Calculated properties

At the r2SCAN+U level, CeNb₂O₆ (space group Pbcn, no. 60) shows a ΔHf of -3.26 eV atom⁻¹.
At the r²SCAN level, Pb2PtI6 (space group P21/c) shows a ΔHf of -0.55 eV atom⁻¹.
At the HSE06 level, NaLaCdF₆ (space group P3, no. 143) shows a ΔHf of -3.32 eV atom⁻¹.
According to r²SCAN, YScSi₃ (space group Cmcm, no. 63) has a ΔHf of -0.69 eV atom⁻¹.
At the r2SCAN+rVV10 level, Ta8PdSe (space group P4/nmm) shows a ΔHf of -0.24 eV atom⁻¹.
According to PBE, LuHfTaO₆ (space group Pc, no. 7) has a ΔHf of -3.26 eV atom⁻¹.
According to r²SCAN, SrYbF₄ (space group I4₁/amd, no. 141) has a ΔHf of -4.13 eV atom⁻¹.
Measurements on Ta2C (P-3m1) find a formation enthalpy of -210 kJ/mol (298.15 K). According to PBE, alpha-tantalum hemicarbide has a ΔHf of -0.62 eV atom⁻¹.
At the PBE level, YIr₂B (space group P6₂22, no. 180) shows a ΔHf of -0.68 eV atom⁻¹.
At the r²SCAN level, Pt₅CrO₁₂ (space group P2/m, no. 10) shows a ΔHf of -0.79 eV atom⁻¹.
At the r2SCAN+U level, Ni9O8F2 (space group C2/m) shows a ΔHf of -1.37 eV atom⁻¹.
At the r²SCAN level, RuSi₃C₂ (space group P4̄m2, no. 115) shows a ΔHf of 0.02 eV atom⁻¹.